First-principles data

- Os3YO9 (P21/m): r²SCAN cohesive energy with spin-orbit coupling 5.75 eV/atom
- IrNi3Ca2 (R-3m): r²SCAN cohesive energy with spin-orbit coupling 4.32 eV/atom
- OsLu2LiO6 (P21/c): r²SCAN cohesive energy with spin-orbit coupling 6.17 eV/atom
- TaTiCaNaO6 (Pc): r²SCAN cohesive energy with spin-orbit coupling 6.40 eV/atom
- PtLa6P2S3 (C2/m): r²SCAN+rVV10 cohesive energy with spin-orbit coupling 5.93 eV/atom
- Na4Al3TaP6O24 (P1): r²SCAN cohesive energy with spin-orbit coupling 5.64 eV/atom
- Ta4Li3RbO12 (Im-3): r²SCAN cohesive energy with spin-orbit coupling 6.34 eV/atom
- C12H26N8O10Pt (P-1): r²SCAN+rVV10 cohesive energy with spin-orbit coupling 4.35 eV/atom
- RbNaHfF6 (P-31c): r²SCAN cohesive energy with spin-orbit coupling 5.11 eV/atom
- Hf2ON2 (P1): r²SCAN cohesive energy with spin-orbit coupling 7.35 eV/atom